[r2SCAN+rVV10] hydroxylated monoclinic HfO2(-111) surface (2.3 terminal OH/nm², 2.3 bridging OH/nm²), N atom (bonded to 2 C) of intact adsorbed 1,2,4-triazole, surface coverage 0.76 nm⁻²: shortest N-C bond distance = 1.33 Å, longest N-C bond distance = 1.34 Å, height along the surface normal, measured from the adsorbate-free slab's topmost heavy atom = 2.7 Å